| Crystal | Symmetry | Theory | Static dielectric constant κ |
|---|---|---|---|
| B2AsP | #115 | DFT-r2SCAN | 9 |
| bastnäsite (Ce(CO3)F) | - | r²SCAN+U and HSE06 | 12 |